| Compound | Symmetry | Case | Functional | Remark | Result |
|---|---|---|---|---|---|
| monoclinic Li2MgGe3 | P2/m | - | r2SCAN, from the optical spectrum | - | plasma energy of the free electrons 7.91 eV |
| trigonal TiReTc | P-3m1 | wavelength: 633, thickness: 10 | DFT (PBEsol) | - | mean absorption of a small sphere in water from 400 to 700 nm 7.7 μm² per μm³; mean absorption of a small sphere in water from 700 to 1350 nm 2.4 μm² per μm³; mean ε2 of the transitions between bands from 800 to 2500 nm 52.3 |
| monoclinic Mg2C2AsN3 | C2 | - | r2SCAN meta-GGA | without LO-TO splitting | highest zone-center phonon 2337 cm-1 |
| Cs2LiPO4 | Cmc21 | - | r2SCAN+rVV10 | - | volume 17.2 Å³/atom |
| In2TaCl6 | I4/mmm | - | r2SCAN+rVV10 | - | density 4.37 g/cm³; energy above competing phases 46 meV/atom; cohesive energy 3.74 eV/atom |
| cubic RuOsSi2 | Fm-3m | - | r2SCAN meta-GGA | - | formation energy -0.50 eV/atom |
| AgPbMgF5 | Pbcn | - | r2SCAN meta-GGA | without LO-TO splitting | highest zone-center phonon 545 cm-1 |
| RbMgHF2 | P4/mmm | - | r2SCAN meta-GGA | - | electronic permittivity 2.44 |
| trigonal PaRh2P2 | P-3m1 | - | r2SCAN meta-GGA | - | calculated band gap 0.00 eV |
| TiTaCN | R3m | - | r2SCAN meta-GGA | - | density 10.22 g/cm³; cohesive energy 7.51 eV/atom; states at Fermi level 0.377 per eV per atom |
| cubic ReTc3 | Pm-3m | - | anisotropic Eliashberg theory in PBEsol | - | superconducting temperature by anisotropic Eliashberg theory 15.1 K |
| orthorhombic Li5NBr2 | Immm | - | r2SCAN, of the electrons alone, at long wavelengths | - | refractive index 1.857; birefringence 0.027 |
| orthorhombic CsLiTiSe3 | Cmcm | ISPIN = 1 | r2SCAN+rVV10 | - | calculated band gap 0.28 eV |
| rock-salt GaTe | Fm-3m | - | r2SCAN+rVV10 | - | magnetic moment 0.00 μB/atom |
| triclinic Hg3PoF6 | P1 | - | rev-vdW-DF2 | - | magnetic moment 0.00 μB/atom |
| hexagonal In2GaAlO6 | P-6m2 | - | r2SCAN meta-GGA | - | magnetic moment 0.00 μB/atom |